- LiLuTe2 (space group R-3m, No. 166): HSE06 hybrid DFT computed electronic band gap 1.73 eV
- RbVN2 (space group Fd-3m, No. 227): HSE06 hybrid DFT computed electronic band gap 1.32 eV
- SrBr2 (space group P42/mnm): DD-r2SCANH computed electronic band gap 7.25 eV
- ScZnNiIn (space group F-43m): DFT (PBEsol) computed electronic band gap 0.00 eV
- MgMoN2 (space group P63/mmc), -2% uniaxial strain along [0001]: HSE06 hybrid DFT computed electronic band gap 1.06 eV
- Hf2ZrS6 (space group Cm, No. 8): AM05 computed electronic band gap 0.97 eV
- BaMgS2 (space group Pnma, No. 62): PBEsol+D3 computed electronic band gap 2.34 eV
- Be2ZnCdS4 (space group Pc, No. 7): SCAN computed electronic band gap 3.47 eV